Simulation summary

Calculations on the (010) surface plane of CsPdCl3 (cesium palladium chloride) (space group Ibam) (13.6 Å thick) with DFT (r2SCAN) yield an electron affinity χ of 3.96 eV. Calculations on the (0001) surface of Na3ScBr6 (space group P-31c) (6.5 Å film) with DFT (r2SCAN) yield an electron affinity χ of 2.76 eV. With DFT (r2SCAN), we obtain for the (11-20) surface of MgVN2 (space group R-3m) (4.3 Å film) an electron affinity χ of 3.67 eV. With HSE12, we obtain for the (11-20) surface plane of KCd2Zn2As3 (potassium cadmium zinc arsenide) (space group R-3m) (6.3 Å thick) an electron affinity χ of 3.42 eV.